DFT results

- rhombohedral InGaZnO4(11-20) on an orthorhombic PtO2(110) substrate: r2SCAN+rVV10 work per unit area to separate the interface into two free surfaces 1.42 J m⁻², minimum atom–atom distance between film and substrate 1.93 Å, interfacial dipole shift -1.68 eV
- tetragonal HfH2(101) on a trigonal CaMg2As2(0001) substrate: r2SCAN+rVV10 (remark: this method failed a lab check: work of separation) work per unit area to separate the interface into two free surfaces 1.03 J m⁻²
- Pnma SrZrO3(010) on P4/nmm LaOF(001): r2SCAN+rVV10 work per unit area to separate the interface into two free surfaces 1.97 J m⁻², minimum atom–atom distance between film and substrate 2.08 Å, interfacial dipole shift -1.62 eV
- CuZn(110)/ε-TaN-structured TaN(10−11): r2SCAN+rVV10 reversible work per unit area to separate the interface into two free surfaces 2.44 J m⁻², effective work of adhesion min(W_sep, 2γ_metal) 2.44 J m⁻², wetting angle θ 59 deg, equilibrium interface separation d_eq 1.67 Å
- tetragonal CuInSe2(101) on a hexagonal MoSe2(0001) substrate: r2SCAN+rVV10 work per unit area to separate the interface into two free surfaces 0.23 J m⁻², minimum atom–atom distance between film and substrate 2.49 Å, interfacial dipole shift 0.23 eV
- Pm-3m Ti3AlC(110) on Pnma CaSnO3(010): r2SCAN+rVV10 (remark: this method failed a lab check: work of separation) work per unit area to separate the interface into two free surfaces 4.55 J m⁻²
- Pm-3m BaSnO3(100) on C2/m Al2O3(100): r2SCAN+rVV10 work per unit area to separate the interface into two free surfaces 2.07 J m⁻², minimum atom–atom distance between film and substrate 1.93 Å, interfacial dipole shift -0.75 eV
- cubic ScPd3(110) on a cubic ZrOS(110) substrate: r2SCAN+rVV10 (remark: this method failed a lab check: work of separation) work per unit area to separate the interface into two free surfaces 1.81 J m⁻²